First-principles data

We ran r2SCAN on bismuth copper sulfide (BiCu3S4) (space group I-42m, no. 121) and found that its calculated fundamental gap including spin–orbit effects is 0.00 eV. We ran r2SCAN on CoSnS (space group Pmn21) and found that its calculated fundamental gap including spin–orbit effects is 0.00 eV.